Computed values

| compound | space group | system | method | remark | ⁵⁷Fe principal HFCC (least of the three by magnitude) [MHz] | ⁵⁷Fe hyperfine principal value of intermediate magnitude [MHz] | largest-magnitude principal value of the ⁵⁷Fe hyperfine tensor [MHz] | core polarisation contribution to the ⁵⁷Fe Fermi contact coupling [MHz] |
|---|---|---|---|---|---|---|---|---|
| β-Ga2O3 | C2/m | Ca on Ga's site next to Fe on Ga's site, charge +1, spin 3/2, on the Ga site with 6 O at a mean 2.00 Å and the Ga site with 6 O at a mean 2.00 Å, about C1 symmetry, nucleus: Fe with 6 O at 1.74 to 1.96 Å, part of the defect and with the most spin | HSE06 | transition-metal guests' couplings missed their lab check; the ground state is unsure; the orbital term is left out, and may be large | -13.5 | -14.0 | -15.8 | -31.9 |